Calculated properties

| Crystal | Symmetry | Method | Formation energy [eV per atom] |
|---|---|---|---|
| tetragonal Hf-Ni-Co compound Hf₈NiCo₃ | P4/mmm | PET-OMat-S (machine-learned potential) | -0.26 |